Calculated properties

| compound | symmetry | theory | remark | excess enthalpy over a mechanical mixture of P4/mmm YbSb2O4Br and P4/mmm YbSb2O4Cl [meV/atom] |
|---|---|---|---|---|
| ordered YbSb2O4Br0.5Cl0.5 | I4/mmm | BEEF-vdW | doubtful: it includes the strain energy of another functional's geometry | -0.702 |